[DFT-r2SCAN] threefold-coordinated Ge atom bonded to two Ge and one O, close to the Al₂O₃/Ge(001) interface, 0.9 Å into the Ge from interface 1, the upper (001) face of Ge against Al2O3, total charge 0, reaction: Ge• + HCl → Ge-Cl + H (remark: one path at one site in one model; the released atom ends up bonded, not free; only H's modes are counted, with one too many at the saddle; not checked against measurements): ZPE correction to the forward barrier (H) = -0.071 eV, ZPE correction to the forward barrier (D) = -0.051 eV, zero-point energy correction to the reverse barrier for hydrogen = -0.039 eV, zero-point shift of the backward barrier, ²H = -0.027 eV, ZPE correction to the reaction energy (H) = -0.033 eV, zero-point energy contribution to ΔE of reaction, with deuterium = -0.023 eV
[DFT-r2SCAN] threefold-coordinated In atom (two P neighbors, one O neighbor, one dangling bond) near the Al₂O₃/In-terminated InP(001) interface, 0.5 Å into the InP from interface 1, the upper cation-terminated (001) face of InP against Al2O3, total charge 0, reaction: In• + HF → In-F + H (remark: one path at one site in one model; the released atom ends up bonded, not free; an end point may not be fully relaxed; more than one step, with one saddle converged; the path dips below its start; only H's modes are counted; not checked against measurements): ZPE correction to the forward barrier (H) = -0.193 eV, ZPE correction to the forward barrier (D) = -0.136 eV, zero-point energy correction to the reverse barrier for hydrogen = -0.117 eV, zero-point shift of the backward barrier, ²H = -0.082 eV, ZPE correction to the reaction energy (H) = -0.076 eV, zero-point energy contribution to ΔE of reaction, with deuterium = -0.054 eV
[DFT-r2SCAN] a Ge dangling bond (backed by three O) near the interface of GeO2 on Ge(001), 3.7 Å into the amorphous GeO2 from interface 2, total charge 0, reaction: Ge-Cl + H2O → Ge-OH + HCl (remark: one path at one site in one model; an end point may not be fully relaxed; only H's modes are counted, with one too many at the saddle; not checked against measurements): ZPE correction to the forward barrier (H) = -0.129 eV, ZPE correction to the forward barrier (D) = -0.091 eV, zero-point energy correction to the reverse barrier for hydrogen = -0.028 eV, zero-point shift of the backward barrier, ²H = -0.020 eV, ZPE correction to the reaction energy (H) = -0.101 eV, zero-point energy contribution to ΔE of reaction, with deuterium = -0.072 eV
[DFT-r2SCAN] a Ge dangling bond (backed by two Ge and one O) near the interface of HfO2 on Ge(001), 0.4 Å into the Ge from interface 2, the lower (001) face of Ge against HfO2, total charge 0, reaction: among the atoms of Ge• + HF, a step that breaks Ge-O, O-Hf, O-Hf, O-Hf, Hf-O, Hf-O, Hf-O, O-Hf, O-Hf, O-Hf, O-H and Hf-F and forms Ge-F and Ge-H (remark: one path at one site in one model; a more direct path may be much lower; the start was held apart, and is no minimum; may include a change elsewhere in the stack; more than one step, with one saddle converged; the path dips below its start; only H's modes are counted; not checked against measurements): ZPE correction to the forward barrier (H) = -0.175 eV, ZPE correction to the forward barrier (D) = -0.124 eV, zero-point energy correction to the reverse barrier for hydrogen = -0.075 eV, zero-point shift of the backward barrier, ²H = -0.053 eV, ZPE correction to the reaction energy (H) = -0.100 eV, zero-point energy contribution to ΔE of reaction, with deuterium = -0.070 eV
[DFT-r2SCAN] a regular Al-O bond near the interface of Al2O3 on As-terminated GaAs(001), 2.7 Å into the amorphous Al2O3 from interface 1, the upper As-terminated (001) face of GaAs against Al2O3, total charge 0, reaction: Al-O + H2 → Al-H + H-O (remark: one path at one site in one model; the bonds that change differ from those named; only H's modes are counted; not checked against measurements): ZPE correction to the forward barrier (H) = -0.003 eV, ZPE correction to the forward barrier (D) = -0.002 eV, zero-point energy correction to the reverse barrier for hydrogen = -0.143 eV, zero-point shift of the backward barrier, ²H = -0.101 eV, ZPE correction to the reaction energy (H) = 0.140 eV, zero-point energy contribution to ΔE of reaction, with deuterium = 0.099 eV